Calculated properties

| compound | case | functional | remark | result |
|---|---|---|---|---|
| polar orthorhombic (Pca21) HfO2 with N on 1.56% of the anion sites and F on 1.56% of the anion sites | relaxed lattice, Hf₃₂O₆₂NF simulation cell | GGA-PBEsol | not checked against measurements | calculated VBM–CBM gap (counting any defect levels) 4.09 eV |
| polar orthorhombic Hf₀.₅Zr₀.₅O₂ (space group 29) with cation-site Gd at 12.5% and compensating O vacancies on 3.12% of the O sublattice | (001) film, ε_xx = ε_yy = 0%, single SQS cell (Hf₁₄Zr₁₄Gd₄O₆₂) | HSE06 on r2SCAN+rVV10 geometries | not checked against measurements; 4f levels left out | calculated VBM–CBM gap (counting any defect levels) 5.29 eV |
| Be-doped rock-salt MgO (4 Be replacing Mg in 16 formula units) | P1, one SQS, σ_ij = 0 | HSE06 on r2SCAN+rVV10 geometries | not checked against measurements | calculated VBM–CBM gap 6.49 eV |
| wurtzite-structure GaN containing 4.17 at.% zinc and 4.17 at.% germanium relative to total cations | cell and ions relaxed to zero stress, single Ga₄₄Zn₂Ge₂N₄₈ SQS cell | HSE06 hybrid DFT | this method missed its lab check | calculated VBM–CBM gap (counting any defect levels) 3.01 eV |
| HfO₂:Sr (3.12 cat%) in the monoclinic P21/c phase with compensating V_O on 1.56% of sites | lattice-matched to the polar phase's (001) plane under +1% biaxial strain, own minimum-energy orientation, cation disorder from a single Hf₃₁SrO₆₃ SQS | HSE06 on r2SCAN+rVV10 geometries | not checked against measurements | calculated VBM–CBM gap (counting any defect levels) 5.46 eV |
| wurtzite AlN with Y on 16.7% of the cation sites | (0001) film at +3% biaxial strain, one quasi-random Al40Y8N48 cell, lowest unconstrained path found for polarization reversal in 48 formula units | HSE06 on r2SCAN+rVV10 geometries | - | calculated VBM–CBM gap (at the transition state) 3.89 eV |
| rock salt Al0.83Sc0.17N with Ga on 8.33% of the cation sites | stress-free, one quasi-random Al36Sc8Ga4N48 cell | HSE06 on r2SCAN+rVV10 geometries | this method missed its lab check | calculated VBM–CBM gap (counting any defect levels) 3.55 eV |
| a CuInP2S6-type monolayer of CuInP2S6 | at -2% biaxial strain, relaxed from a polar start, dipole pointing up | HSE06 on r2SCAN+rVV10 geometries | not checked against measurements | calculated VBM–CBM gap 3.00 eV |
| antiparallel bilayer of boron phosphide on WS2 in AbA Ba stacking | sites labeled bottom to top, uppercase for anions and lowercase for cations, strained to the same lattice parameter | HSE06 on r2SCAN+rVV10 geometries | not checked against measurements | calculated VBM–CBM gap 1.35 eV |
| ZrO₂ with the tetragonal P42/nmc structure | polar-phase (011) in-plane lattice, ε_∥ = +1%, this phase in its lowest-energy epitaxial orientation | HSE06 on r2SCAN+rVV10 geometries | not checked against measurements | calculated VBM–CBM gap 5.72 eV |
| anatase polymorph of TiO₂ with substitution of 1 Ti by La and 1 O by F in every 8 formula units | lowest-energy configuration in the search, zero-stress geometry, symmetry Cm | DD-PBE0 on r2SCAN+rVV10 geometries | not checked against measurements; functionals give different space groups | calculated VBM–CBM gap 3.74 eV |
| antipolar orthorhombic HfO₂ (Pbca) with 6.25 cat.% La, 6.25 cat.% Al and charge-compensating oxygen vacancies (3.12% of O sites) | cell and ions relaxed to zero stress, single Hf₂₈La₂Al₂O₆₂ SQS cell | HSE06 on r2SCAN+rVV10 geometries | not checked against measurements | calculated VBM–CBM gap (counting any defect levels) 5.61 eV |